Task: estimate the HSE result for VMo2 in Cmcm.
Answer: density of states within about 0.2 eV of the Fermi level 0.446 states/eV per atom

Q: What does GGA-PBEsol give for cubic cesium tantalate?
A: The theoretical band gap is 1.8 eV.